DFT results

compound & symmetry & case & theory & result & lab value \\
\hline
orthorhombic Ca-Pd-Al compound Ca3Pd3Al & Cmcm & H_i & r²SCAN & single-atom hydrogen binding energy in the host 0.43 eV; effective volume of one added hydrogen atom 3.6 Å3; net spin moment change of the simulation cell after inserting one hydrogen atom 0.00 μB & - \\
Ti8O13 & P-1 & - & r²SCAN & maximum magnetic moment on an individual atom 0.53 μB; magnetic polarization J 0.00 T; min(E_non-FM) − EFM -2 meV per magnetic atom & - \\
tetragonal sodium thallium selenide (NaTl3Se4) & P4/mcc & - & r²SCAN & enthalpy of formation -0.5 eV atom⁻¹ & - \\
orthorhombic Ta-Ni-Cu compound Ta4Ni9Cu3 & Pmm2 & - & r²SCAN & enthalpy of formation -0.2 eV atom⁻¹ & - \\
hexagonal potassium zinc phosphide (KZnP) & P6_3/mmc & (11-23) facet & r2SCAN+rVV10 & surface energy per unit area 0.7 J/m2 & - \\
Mo6Fe3NiN2 & P21 & (101) surface & r²SCAN & surface energy per unit area 2.7 J/m2 & - \\
Sn(SCN)F & Pnma & interstitial Au & r2SCAN+rVV10, against HSE06's band edges & donor depth below Ec 1.46 eV; EA − EV 2.10 eV; deepest defect level measured from the nearest band edge 1.46 eV & - \\
tetragonal lithium ytterbium oxide (LiYbO2) & I4_1/amd & - & r²SCAN & enthalpy of formation -2.9 eV atom⁻¹ & - \\
orthorhombic Pd2Sn & - & spin polarization neglected & r²SCAN & ρ 10.73 g/cm3; E_coh 4.33 eV atom⁻¹; DOS(EF) 0.272 per eV per atom & Pd2Sn (paolovite, Pnma): density 11.08 g/cm³ (calculated from cell, X-ray) \\
orthorhombic Gd(CN2)F & Cmcm & - & r²SCAN & net magnetic moment μ 0.0 Bohr magnetons per atom & - \\
monoclinic Ca-Pd-Zn compound Ca2PdZn & P2_1/m & - & r²SCAN & mean energy for a set of vacant lattice sites 1.05 eV & - \\
orthorhombic magnesium mercury sulfide (MgHg2S3) & Imm2 & Ge_S & the study of a defect (r2SCAN+rVV10, against HSE06's band edges) & defect formation energy at mid-gap under the most favorable growth conditions 2.34 eV & - \\